First-principles data

compound; space group; system; functional; remark; result
HfTaSeS3; Pm, no. 6; -; r2SCAN meta-GGA; -; DOS within ~0.4 eV of E_F 0.358 states/eV per atom
CaLaBi6; P4/mmm, no. 123; neutral missing Bi atom (next to 8 Bi, 2 Ca and 2 La), periodic cell with 32 atoms; DFT (PBEsol); doubtful; DOS within ~0.4 eV of E_F 0.585 states/eV per atom
TaPd2; Immm, no. 71; -; BLYP; -; DOS within ~0.4 eV of E_F 0.585 states/eV per atom
LaCu2GeSi; I4mm, no. 107; Al atom occupying a Si lattice site, site fraction 1/5; DFT (PBEsol); -; DOS within ~0.4 eV of E_F 0.316 states/eV per atom
NbIr; Pmma, no. 51; Pt atom occupying a Nb lattice site (site 2 of 2), site fraction 1/12; r2SCAN+rVV10; -; DOS within ~0.4 eV of E_F 0.697 states/eV per atom
Ni10Sn3; P6_3/m, no. 176; In atom occupying a Sn lattice site, site fraction 1/6; DFT-LDA; -; DOS within ~0.4 eV of E_F 1.236 states/eV per atom
ScIrRh6; Fm-3m; Zr substituting for Sc, 1 in 4; r2SCAN+SOC; -; DOS within ~0.4 eV of E_F 0.884 states/eV per atom
NiCu2Ru6; Immm, no. 71; -; vdW-DF3-opt1; -; DOS within ~0.4 eV of E_F 0.877 states/eV per atom
ZrNbCo4; F-43m, no. 216; neutral missing Co atom, periodic cell with 24 atoms; r2SCAN meta-GGA; -; "DOS within ~0.4 eV of E_F 1.146 states/eV per atom; spin polarization P close to the Fermi level -3.59 %; net μ_spin per cell 18.68 μ_B; largest on-site spin moment 1.621 μ_B"
Nb3AlC2N2; P3m1, no. 156; neutral missing N atom (next to 1 Al and 3 Nb), periodic cell with 32 atoms; r2SCAN meta-GGA; -; DOS within ~0.4 eV of E_F 0.393 states/eV per atom
La12Y3Sc; P4/mmm, no. 123; neutral Sc on the Y site (site 1 of 2), periodic cell with 32 atoms; DFT (PBEsol); -; DOS within ~0.4 eV of E_F 1.465 states/eV per atom
Sr2CuGa; R3m, no. 160; Na atom occupying a Sr lattice site (site 1 of 2), site fraction 1/14; HSE06 hybrid DFT; -; DOS within ~0.4 eV of E_F 0.611 states/eV per atom
Ti2Co; I4/mcm; -; HSE06 hybrid DFT; -; DOS within ~0.4 eV of E_F 0.762 states/eV per atom
Y2InN; R-3m; -; HSEsol; -; DOS within ~0.4 eV of E_F 0.411 states/eV per atom
CaZn4Si3; P4/mmm, no. 123; neutral native Ca interstitial, periodic cell with 32 atoms; r2SCAN meta-GGA; -; DOS within ~0.4 eV of E_F 0.197 states/eV per atom
CuAg3; P6_3/mmc, no. 194; -; M11-L; -; DOS within ~0.4 eV of E_F 0.273 states/eV per atom
Hf3Ta3ZrV2; R3, no. 146; -; DFT (PBEsol); -; "DOS within ~0.4 eV of E_F 1.293 states/eV per atom; mixing energy relative to HfTaZr and HfTaV in the P3m1 structure -14.06 meV per atom"
Ca2Pd2Si; Fdd2, no. 43; neutral Si on the Pd site, periodic cell with 30 atoms; MS1; -; DOS within ~0.4 eV of E_F 0.361 states/eV per atom
Hf2Mn3Ge4; Fmmm; -; DFT (PBEsol); -; "DOS within ~0.4 eV of E_F 0.508 states/eV per atom; spin polarization P close to the Fermi level 11.71 %; largest on-site spin moment 2.007 μ_B"
TiSnNbS6; Cm, no. 8; Bi atom occupying a Sn lattice site, with 25% bismuth; HISS; -; DOS within ~0.4 eV of E_F 0.215 states/eV per atom
L12 ZrRh3; -; Hf atom occupying a Zr lattice site, site fraction 1/8; AM05; -; DOS within ~0.4 eV of E_F 0.948 states/eV per atom
Hf2IrAl3; R-3m, no. 166; -; DFT (PBEsol); -; DOS within ~0.4 eV of E_F 0.661 states/eV per atom
Zr2Ta4Mo2Si3Ge; C2, no. 5; -; r2SCAN meta-GGA; -; "DOS within ~0.4 eV of E_F 0.637 states/eV per atom; mixing energy relative to ZrTa2MoSi2 and ZrTa2MoGe2 in the Fmm2 structure 0.495 meV per atom"
Cs2NaVI6; P-3m1; neutral Cs interstitial, 30-atom cell; r2SCAN+D3(BJ)-ATM; doubtful: the cells may be in different spin or electronic states, so their differences needn't come from the stated change; DOS within ~0.4 eV of E_F 0.178 states/eV per atom
Rh2AgSe4; I41/amd; neutral Rh interstitial, 28-atom cell; HSE12; -; DOS within ~0.4 eV of E_F 0.221 states/eV per atom
W3MoN4; Pmn2_1, no. 31; -; LAK; -; DOS within ~0.4 eV of E_F 0.518 states/eV per atom
Zr2TiN; Immm, no. 71; -; DFT-LDA; -; DOS within ~0.4 eV of E_F 0.786 states/eV per atom
VPt2Se4Te2; C2/m, no. 12; I atom occupying a Te lattice site, site fraction 1/6; optB88-vdW; -; "DOS within ~0.4 eV of E_F 0.526 states/eV per atom; spin polarization P close to the Fermi level 53.52 %; net μ_spin per cell 5.173 μ_B; largest on-site spin moment 1.953 μ_B"
MoFeRh14; P4/mmm, no. 123; -; DFT-LDA; -; "DOS within ~0.4 eV of E_F 1.245 states/eV per atom; spin polarization P close to the Fermi level 2.88 %; largest on-site spin moment 2.815 μ_B"
CaRu2As2; I4/mmm, no. 139; Sb atom occupying an As lattice site, site fraction 1/10; r2SCAN meta-GGA; -; DOS within ~0.4 eV of E_F 0.322 states/eV per atom
Pd2InSb; P-6m2, no. 187; -; HSE06 hybrid DFT; -; DOS within ~0.4 eV of E_F 0.404 states/eV per atom
LaPt4Au8; I4/mmm; Ag substituting for Pt, 25% Ag; HSE06 hybrid DFT; -; DOS within ~0.4 eV of E_F 0.254 states/eV per atom